Simulation summary

compound, symmetry, method, total magnetic moment per atom [Bohr magnetons per atom]
Co2TaCu, "P4/mmm, No. 123", r2SCAN+rVV10, 0.26